Simulation summary

amorphous SiO<sub>2</sub> with 4.1 OH/nm², reaction O-H* + O-SnCl3* → (O)2SnCl2* + HCl (later ligand exchange; following O-H* + SnCl4 → O-SnCl3* + HCl; the grafted Sn is bonded to one O and one OH of the surface), surface cell area 1.45 nm²; transition-state theory on rev-vdW-DF2//r2SCAN+rVV10 (remark: r2SCAN+rVV10 missed its lab check on barriers; one patch of a glass that a learned potential made); common logarithm of the reaction rate constant over the barrier (s⁻¹) at T = 100 °C: 2.2; common logarithm of the reaction rate constant over the barrier (s⁻¹) at T = 200 °C: 4.3; common logarithm of the reaction rate constant over the barrier (s⁻¹) at T = 300 °C: 5.7; common logarithm of the reaction rate constant over the barrier (s⁻¹) at T = 400 °C: 6.6
β-Si<sub>3</sub>N<sub>4</sub>(0001) functionalized with 6.0 NH<sub>2</sub> and 6.0 NH per square nanometer, reaction Ga-N-H* + SiH2I2 → Ga-N-SiH2I* + HI (next cycle's ligand exchange; following N-H* + GaMe3 → N-GaMe2* + CH4 and then N-GaMe2* + NH3 → N-GaMe(NH2)* + CH4 and then N-GaMe(NH2)* + NH3 → N-Ga(NH2)2* + CH4; the grafted Ga is bonded to one N and one NH2 of the surface), 1.50 nm² surface cell; transition-state theory on HSE06-D3(BJ)//r2SCAN+rVV10 (remark: r2SCAN+rVV10 missed its lab check on barriers; a higher saddle may lie on the way); log10(k/s⁻¹) from the adsorbed state at 100 °C: -8.3; log10(k/s⁻¹) from the adsorbed state at 200 °C: -3.9; log10(k/s⁻¹) from the adsorbed state at 300 °C: -1.0; log10(k/s⁻¹) from the adsorbed state at 400 °C: 1.1
Si<sub>0.5</sub>Ge<sub>0.5</sub>(001)-(2×1) at the Si in-plane lattice parameter (ε = −2.0%), otherwise clean, reaction PH* → P* + H* (decomposition of an adsorbed fragment; the group's H moves to a surface Si atom that is two bonds from its site) bridging the two atoms of one dimer (Si and Si), surface cell area 2.36 nm²; transition-state theory on rev-vdW-DF2//r2SCAN+rVV10 (remark: r2SCAN+rVV10 missed its lab check on barriers; one random arrangement of the alloy); common logarithm of the reaction rate constant over the barrier (s⁻¹) at T = 400 °C: 7.4; common logarithm of the reaction rate constant over the barrier (s⁻¹) at T = 600 °C: 8.7; common logarithm of the reaction rate constant over the barrier (s⁻¹) at T = 800 °C: 9.5; common logarithm of the reaction rate constant over the barrier (s⁻¹) at T = 1000 °C: 10.0
Si(100)-(2×1) surface with one NH<sub>2</sub> and one H per dimer (all NH<sub>2</sub> on the same side of the dimer row), etch step (*Si)2(*SiH)Si(NH2) + HBr(g) → (*Si)2SiBr(NH2) + *SiH2 (HBr breaking the Si-Si dimer bond), 1.18 nm² supercell; transition-state theory on HSE06-D3(BJ)//r2SCAN+rVV10 with a ωB97M-V cluster correction (remark: r2SCAN+rVV10 missed its lab check on barriers; a higher saddle may lie on the way; a proton is already shared or passed in the adsorbed state); log10(k/s⁻¹) for barrier crossing from the adsorbed state at 25 °C: -11.5; log10(k/s⁻¹) for barrier crossing from the adsorbed state at 250 °C: -0.7; log10(k/s⁻¹) for barrier crossing from the adsorbed state at 600 °C: 5.3